Calculated properties

| Compound | Space group | Theory | Result |
|---|---|---|---|
| PbPtCl6 | R-3m | r²SCAN's bands with HSE06's correction to the gap (with spin-orbit coupling) | calculated bandgap including spin-orbit coupling (negative if the bands overlap) 2.47 eV |
| Hg2WO4 | P2/c, no. 13 | r²SCAN+rVV10, averaged at 300 K | ⟨mh*⟩ 0.95 m₀ |
| YTcSi | P4/nmm, no. 129 | DFT-PBEsol | net magnetization 0.0 μ_B/atom |
| LiBiSb | F-43m, no. 216 | DFT (LDA) | average volume per atom 24 Å^3/atom |
| CuAlI2Cl4 | I-42m, no. 121 | r²SCAN+rVV10 | mass density 3.13 g/cm3; formation energy ΔEcp relative to the most competing phases 127 meV atom⁻¹; cohesive energy per atom 2.99 eV/atom; DOS(EF) 0.76 per eV per atom |
| SeO2 | P212121, no. 19 | the Bethe-Salpeter equation (on r²SCAN's bands) | BSE binding energy of the lowest singlet exciton 1.106 eV; E(first bright exciton) − E(S1) 112 meV; total oscillator strength per unit volume of the lowest-energy bright exciton 2.48 per nm³; singlet–triplet energy gap ΔEST 471.9 meV |
| PtSbAs | P213, no. 198 | hybrid DFT (HSE06) | calculated Eg (direct) 0.78 eV; calculated E_gap with SO coupling 0.36 eV |
| SnC2O4 | C2/c, no. 15 | r²SCAN+rVV10 | mass density 3.68 g/cm3; formation energy ΔEcp relative to the most competing phases 170 meV atom⁻¹; cohesive energy per atom 5.59 eV/atom |
| CaMg2Cd | Cmcm | DFT (r2SCAN) | E_form -0.2 eV/atom |
| Bi12TiO20 | I23, no. 197 | DFT (r2SCAN) | net magnetization 0.0 μ_B/atom |
| Bi2InAlSe5 | R3m, no. 160 | optB86b-vdW | net magnetization 0.0 μ_B/atom |
| TaPdAu | Pmmm, no. 47 | DFT (r2SCAN) | E_form -0.3 eV/atom |